With PBEsol on HSE06 geometries, we obtain for a pair made of a Zr dopant on an Al site and a Zr dopant on an Al site in alpha-Al2O3 (charge +1, spin 1/2, about D3 symmetry, nucleus: Al with 6 O at 1.81 to 2.00 Å, 2.93 Å from the atom with the most spin, mean of 6 alike) a quadrupole coupling eQVzz/h of ²⁷Al of 2.43 MHz and a net spin on the atom (in its Voronoi cell) of 0.002 electrons.

Calculations on a pair made of a Ca dopant on an Al site and a Mg dopant on an Al site in wurtzite AlN (P63mc) (charge -1, spin 1/2, about Cs symmetry, nucleus: Al with 4 N at 1.88 to 1.90 Å, 3.22 Å from the atom with the most spin) with PBEsol on HSE06 geometries yield a quadrupole coupling eQVzz/h of ²⁷Al of 2.18 MHz and a net spin on the atom (in its Voronoi cell) of 0.000 electrons.